* LaRh2 (P63/mmc, No. 194), (10-10) surface, 4.6 Å thin film: DFT-r2SCAN workfunction 2.59 eV